Task: estimate the DFT-r2SCAN result for CFe3Mo3 in Fd-3m.
Answer: electronic density of states at the Fermi level N(EF) 0.79 per eV per atom

Q: What does r2SCAN+rVV10 give for AsBa4 in Cm?
A: The electronic density of states at the Fermi level N(EF) is 0.41 per eV per atom.

Task: estimate the DFT-r2SCAN result for Nb5Sn in Cmmm.
Answer: electronic density of states at the Fermi level N(EF) 0.82 per eV per atom

Task: estimate the r2SCAN+rVV10 result for pyrite-type PtBi2 in Pa-3.
Answer: electronic density of states at the Fermi level N(EF) 0.27 per eV per atom